Calculated properties

formula & symmetry & method & remark & magnetic moment [μB/atom] \\
\hline
Ni$_7$Zn$_3$ & Cmmm, orthorhombic & r2SCAN & the magnetic order is undecided & 0.26 \\
Zn2AsBr & Pna21 & r2SCAN+rVV10 & - & 0.00 \\
Ti$_{13}$Rh$_4$Pt$_{15}$N$_6$ & Pm$\bar{3}$m, cubic & r2SCAN & the magnetic order is undecided & 0.02 \\
Zr$_{16}$O$_7$N$_{17}$ & P1, triclinic & r2SCAN & - & 0.00 \\
Y2Co3Al9 & Cmcm & r2SCAN & - & 0.00 \\
Bi$_2$ThO$_5$ & C2/m, monoclinic & r2SCAN+U & - & 0.00 \\
Mo$_3$Ni$_{11}$C$_2$ & Cmmm, orthorhombic & r2SCAN & - & 0.00 \\
Ir$_3$Pt$_{19}$Cu$_2$Si$_{12}$ & P$\bar{4}$2m, tetragonal & r2SCAN & - & 0.00 \\
T2-MgAl2C2 & P-3m1 & PBEsol & - & 0.00 \\
SrBi$_7$Cu$_7$RuO$_8$Se$_8$ & Pm, monoclinic & r2SCAN & the magnetic order is undecided & 0.12 \\
Ta$_2$Nb$_5$B$_4$C$_4$ & Immm, orthorhombic & r2SCAN & - & 0.00 \\
Yb$_6$Nb$_{13}$C$_{18}$ & R$\bar{3}$, rhombohedral & LDA & - & 0.00 \\
Hf$_4$V$_2$O$_{13}$ & C2/c, monoclinic & r2SCAN & - & 0.00 \\
Ti$_5$O$_2$ & C2/c, monoclinic & r2SCAN & - & 0.00 \\
LaCo3 & Pnma & r2SCAN & - & 1.09 \\
Li$_{13}$InNb$_{14}$O$_{28}$ & P$\bar{3}$, trigonal & r2SCAN & - & 0.00 \\